Calculated properties

| Formula | Symmetry | Theory | Elastic shear modulus [GPa] | Young's modulus E [GPa] | Poisson ratio (ν) | Theoretical density [g/cm³] | Bulk modulus of elasticity [GPa] | A^U |
|---|---|---|---|---|---|---|---|---|
| Ir7Ga | Fm-3m | r2SCAN | 189 | 478 | 0.27 | 20.7 | 342 | 0.23 |